| Formula | System | Functional | Remark | Result |
|---|---|---|---|---|
| OH-terminated α-cristobalite SiO2(101), 4.9 single SiOH/nm² | reaction O-MoCl4* + H2S → O-MoCl3(SH)* + HCl (co-reactant's ligand exchange; following O-H* + MoCl5 → O-MoCl4* + HCl; the grafted Mo is bonded to one O of the surface), surface supercell of 1.63 nm² | transition-state theory on HSE06-D3(BJ)//r2SCAN+rVV10 with a CCSD(T) cluster correction | r2SCAN+rVV10 missed its lab check on barriers; the products lie above the transition state | log10 of the rate coefficient in s⁻¹ for crossing the barrier out of the adsorbed state at 300 °C 6.7; log10 of the rate coefficient in s⁻¹ for crossing the barrier out of the adsorbed state at 400 °C 7.6 |
| H-covered Si(001)-2×1 with unrebonded SB steps | reaction Si3H8(g) + H* → SiH3* + Si2H6(g) (exchange with a surface group; the molecule's Si atom gives one of its own H atoms to the leaving group, and takes the surface's) at a surface Si atom at a step's edge, 4.73 nm² cell | transition-state theory on ωB97M-V//r2SCAN+rVV10 | not checked against measurements | log10 of the rate coefficient in s⁻¹ for crossing the barrier out of the adsorbed state at 800 °C 4.8; log10 of the rate coefficient in s⁻¹ for crossing the barrier out of the adsorbed state at 1000 °C 6.0 |
| otherwise H-passivated Si(001)-2×1 surface | reaction AsH2C(CH3)3(g) → AsHC(CH3)3* + H* (dissociative adsorption; AsHC(CH3)3 goes to the Si atom and H to the Ge atom) at the two atoms of one dimer (bare Si and bare Ge), surface supercell of 2.36 nm² | transition-state theory on ωB97M-V//r2SCAN+rVV10 | r2SCAN+rVV10 missed its lab check on barriers | log10 of the rate coefficient in s⁻¹ for crossing the barrier out of the adsorbed state at 400 °C 6.7; log10 of the rate coefficient in s⁻¹ for crossing the barrier out of the adsorbed state at 600 °C 8.1; log10 of the rate coefficient in s⁻¹ for crossing the barrier out of the adsorbed state at 800 °C 9.0; log10 of the rate coefficient in s⁻¹ for crossing the barrier out of the adsorbed state at 1000 °C 9.6 |